Crystal; Case; Functional; Result
gaseous AlHI2; -; PBE0-D3(BJ); "permanent dipole moment 0.58 D; HOMO energy level -7.81 eV; calculated frontier orbital energy gap 5.89 eV; vibrational energy at 0 K 22.7 kJ mol⁻¹; molar entropy in the standard state at 298 K 326 J/(mol K)"
isolated system of one neutral aluminum atom and one neutral ruthenium atom; lowest state found, a positive value means Ru is the positive end of the dipole; scalar-relativistic r²SCAN; "dipole moment at R = 1.8 Å 0.74 D; dipole moment at R = 2 Å 1.01 D"
gaseous Ti(NMe2)(OH)3; name: (dimethylamido)trihydroxotitanium; ωB97M-V without VV10//ωB97X-D3(BJ); molecular dipole moment 1.35 D
isolated system of one neutral niobium atom and one neutral indium atom; lowest state found, a positive value means In is the positive end of the dipole; scalar-relativistic r²SCAN; dipole moment at R = 2.4 Å -1.13 D